| Compound | System | Functional | Remark | Quadrupole coupling eQVzz/h of ⁵¹V [MHz] |
|---|---|---|---|---|
| 4H-carborundum | vanadium dopant on a silicon site adjacent to a carbon antisite on the silicon site, 4H polytype, charge -1, spin 1, on the quasi-cubic site of Si and the quasi-cubic site of Si, about C1 symmetry, nucleus: V with 4 C at 2.01 to 2.05 Å, part of the defect and with the most spin | r2SCAN on HSE06 geometries | not checked against measurements | -2.45 |